Simulation summary

When Cr2O6V [P4_2/mnm] is calculated with r²SCAN+U, the maximum on-site magnetic moment is 2.09 Bohr magnetons, the saturation magnetic polarisation Js is 0.67 T, the magnitude of the spin polarisation of the Fermi-level density of states is 100 % and the min(E_non-FM) − EFM is 27.9 meV per magnetic atom. We ran r²SCAN on Sc3Co4Pd2In3 [P-3m1] and found that its K0 is 115 GPa. We ran r²SCAN+U on La2O5V [P2_1/c] and found that its maximum on-site magnetic moment is 0.74 Bohr magnetons, its saturation magnetic polarisation Js is 0.00 T and its min(E_non-FM) − EFM is -8 meV per magnetic atom. When O14Sr6 [C2/m] is calculated with r²SCAN (remark: the magnetic order is undecided), the maximum on-site magnetic moment is 0.30 Bohr magnetons, the saturation magnetic polarisation Js is 0.07 T and the magnitude of the spin polarisation of the Fermi-level density of states is 100 %.